DFT results

* ordered Hf0.5Ti0.5Si2 [P-1, #2], Nb_Hf, 1 of 6 replaced: LDA density of states within about 0.4 eV of the Fermi energy 0.308 states/eV per atom
* Sn3S2Se4, Fe substituting for Sn (next to 3 S and 3 Se) in a sheet, 1 in 9: PBE energy of substitution 0.70 eV
* WSeTe, W_Te^× in a sheet, supercell of 36 atoms at an in-plane biaxial strain of +1.2%, chemical potentials of the pure elements: MACE-MPA-0 (machine-learned potential) formation enthalpy 2.79 eV
* Li3LaCS [P3m1, #156]: RPBE computed electronic band gap 1.65 eV
* indium aluminum arsenide (In2AlAs3) [I-4m2, #119]: PBE (remark: doubtful: it includes the strain energy of another functional's geometry) formation energy from the elements -0.30 eV atom⁻¹
* ordered MoS0.75Te1.25 [Pm, #6]: PBE+D3(BJ) formation energy from the elements -0.44 eV atom⁻¹
* ordered WS1.5Se0.5 [P2/m, #10]: PBE+D3(BJ) (remark: doubtful) conduction-band effective mass 0.56 mₑ
* calcium cobalt arsenide (CaCo2As2) [I4/mmm, #139], V_Co^×, 25-atom host supercell: PBE mean radial displacement of the defect's first coordination shell (positive outward) -0.136 angstrom, largest displacement magnitude among host-lattice atoms 0.138 angstrom
* osbornite (titanium(III) nitride): PBEsol density of states within about 0.4 eV of the Fermi energy 0.413 states/eV per atom
* ordered In0.5Ga0.5Se [R3m, #160]: MACE-MPA-0+D3(BJ) (machine-learned potential) volume 27.1 A^3/atom
* Ti-Mo-Co compound Ti3MoCo2 [Fmm2, #42], (1 1 0) surface plane, 6.4 Å thick film: PBE average nearest-neighbor distance ⟨dNN⟩ 2.422 angstrom, extent of the slab's atomic coordinates along the surface normal 5.269 angstrom, min. internuclear distance 2.300 angstrom
* indium gallium antimonide (InGa2Sb3) [I-4m2, #119], (1 0 0) surface plane, 6.6 Å thick film: r²SCAN surface energy 0.53 J m-2
* MoSSe [P-6m2, #187], V_Mo^× (next to 6 S), 24-atom simulation cell, with respect to the elemental phases: PBE+D3(BJ) formation enthalpy 6.83 eV
* GaNbS2Se2 [Pm, #6]: optB88-vdW volume 23.5 A^3/atom
* C15 TiCo2 [Fd-3m], neutral Ti vacancy, 24-atom cell: PBE density of states within about 0.4 eV of the Fermi energy 1.395 states/eV per atom
* ordered Ga0.8Al0.2P [Imm2, #44]: PBEsol volume 20.4 A^3/atom